DFT results

ZnCdSn2O6 (R3) was studied in PBEsol, where its mass per unit volume equals 7.018 g/cc, its average nearest-neighbour interatomic distance equals 2.061 Å, its a-axis length equals 5.399 Å, its unit-cell edge length c equals 14.37 Å, its average distance between Cd and its 6 nearest neighbours equals 2.324 Å and its average distance between Zn and its 6 nearest neighbours equals 2.168 Å.

Within PBE, the (11-20) surface of ScTiCN (R3m) (6.2 Å film) is found to have an E_surf of 2.52 J/m^2.